Simulation summary

Task: estimate the HSE06+D3(BJ) result for the oxygen-vacancy–chlorine complex near the interface of amorphous-HfO$_{2}$-capped monolayer WS$_{2}$ (in the amorphous HfO$_{2}$, 1.1 Å away from interface 1) (remark: one site in one model; shallow levels aren't counted).
Answer: stable charge across the gap of monolayer WS2 1 e